First-principles data

According to DFT (r2SCAN), bcc-Mo(110)/MoO3/bcc-Mo(110) with a roughly 7 Å melt-quenched MoO3 layer (most stable of 3 small samples, stacking sequence given bottom to top, close-packed rows aligned) (remark: this method missed its lab check; a learned potential made the glass; the film has reacted with the leads) has a rigid work of separation (at the weakest rigid cut) of 2.80 J/m², a relaxed work of separation (at the weakest rigid cut) of 1.12 J/m², a rigid work of separation (between the lower Mo and the MoO3) of 7.81 J/m² and a rigid work of separation (between the MoO3 and the upper Mo) of 9.38 J/m².
According to RPBE on rescaled r2SCAN geometries, decohesion between adjacent (111) planes in ZrC (Fm-3m) (complementary Zr- and C-terminated surfaces, initial interplanar distance 1.36 Å at the cleavage plane) (remark: not checked against measurements) has a rigid work of separation (both faces together, unrelaxed) of 9.73 J/m² and a peak traction (in rigid separation, estimated at r2SCAN's peak opening) of 59.7 GPa.
According to RPBE, the MnP-type NiSi(010) / about 5 Å of melt-quenched TaN / MnP-type NiSi(010) junction (the lowest in energy of 3 small samples, listed from the bottom up, close-packed rows parallel) (remark: the same calculation in r2SCAN missed its lab check; a learned potential made the glass; the film has reacted with the leads) has a rigid work of separation (at the weakest rigid cut) of 2.86 J/m², a relaxed work of separation (at the weakest rigid cut) of 1.85 J/m², a rigid work of separation (between the lower NiSi and the TaN) of 2.99 J/m² and a rigid work of separation (between the TaN and the upper NiSi) of 2.86 J/m².
At the RPBE level, about 10 Å of melt-quenched W5Si3 sandwiched between fcc Cu(111) contacts (lowest-energy of 3 small supercells, listed bottom upward, close-packed rows parallel, leads in a twin relation) (remark: the same calculation in r2SCAN missed its lab check; a learned potential made the glass) shows a rigid work of separation (at the weakest rigid cut) of 2.32 J/m², a relaxed work of separation (at the weakest rigid cut) of 1.94 J/m², a rigid work of separation (between the lower Cu and the W5Si3) of 2.32 J/m² and a rigid work of separation (between the W5Si3 and the upper Cu) of 2.73 J/m².
According to DFT (PBEsol), bcc-Mo(110)/TiN/bcc-Mo(110) with a roughly 5 Å melt-quenched TiN layer (most stable of 3 small samples, stacking sequence given bottom to top, close-packed rows aligned) (remark: the same calculation in r2SCAN missed its lab check; a learned potential made the glass; the film has reacted with the leads) has a rigid work of separation (at the weakest rigid cut) of 5.41 J/m², a relaxed work of separation (at the weakest rigid cut) of 4.03 J/m², a rigid work of separation (between the lower Mo and the TiN) of 5.92 J/m² and a rigid work of separation (between the TiN and the upper Mo) of 5.69 J/m².